- half-Heusler HfIrSb: r2SCAN meta-GGA average electron effective mass 0.22 mₑ
- Sc-Ir-Zn compound ScIrZn2 (I4/mmm): r2SCAN+SOC heat of formation -0.59 eV atom⁻¹
- hafnium molybdenum phosphide (HfMoP) (P-62m), at the lattice parameters of HfTiP: PBEsol+DMFT highest long-lived on-site d-electron moment in the paramagnetic (PM) phase 0.108 μB, maximum instantaneous local moment of a d shell 1.714 μB, quasiparticle mass enhancement factor m*/mb 1.092
- Nb-Pd compound Nb2Pd (I4/mcm): HSE06 hybrid DFT (remark: doubtful: the average over energy may be far from the value at the Fermi level itself, and can even change the other way) D(E) averaged from about 0.2 eV below to about 0.2 eV above EF 0.858 states/eV per atom
- Bi3AsS3Te3 (Pm): r2SCAN+D3(BJ) heat of formation -0.26 eV atom⁻¹
- tin titanium sulfide (Sn2TiS6) (C2/m), at the lattice parameters of Sn2TiSe6: HSE06 hybrid DFT computed E_gap 0.65 eV
- barium cadmium sulfide (BaCd2S3) (Immm): r2SCAN meta-GGA (remark: doubtful) hole effective mass mh* harmonically averaged over directions 0.601 mₑ
- Au5Ge (C2/m): r2SCAN meta-GGA average distance from the Au site to its 12 nearest neighbors 2.927 angstrom
- Ba2OBrI (C2/m), at the lattice parameters of Sr2OBrI: r2SCAN meta-GGA static εr 6.6
- Ta-Ir-Cu compound TaIr2Cu (I4/mmm): PET-MAD-S 1.6 (machine-learned potential) heat of formation -0.50 eV atom⁻¹
- copper aluminum tin sulfide (CuAlSnS4) (I-4): GGA-PBEsol Debye temperature from elastic constants 305.6 K
- radium zirconium tin oxide (Ra2ZrSnO6) (Fm-3m), under biaxial strain of +1% in the (001) plane: r2SCAN+D3(BJ) average high-frequency dielectric constant 4.389, long-wavelength refractive index n∞ averaged over polarisation directions 2.095, refractive index difference ne − no -0.001
- aluminum(III) oxide (Pnma): DFT-LDA (remark: doubtful: the cells may differ in a second way, such as a distortion that only some of them made, so their differences needn't come from the stated change) computed E_gap 3.38 eV [expt.: Al2O3 (α, corundum, R-3c): band gap 8.75 eV]
- Hf-Zr-Mo-Rh compound HfZrMoRh (P4mm): TPSS D(E) averaged from about 0.2 eV below to about 0.2 eV above EF 0.828 states/eV per atom, average vF 3.386 10⁵ m/s
- sodium cadmium bromide (Na2CdBr4) (Cmmm): r2SCAN meta-GGA unit cell dimension a 8.453 angstrom, b lattice parameter 11.84 angstrom, c-axis lattice parameter 4.103 angstrom, calculated density 3.866 g cm⁻³, nearest-neighbor distance averaged over all atoms 2.843 angstrom
- lanthanum lutetium oxide (La4Lu2O9) (P3m1): GGA-PBEsol heat of formation -3.45 eV atom⁻¹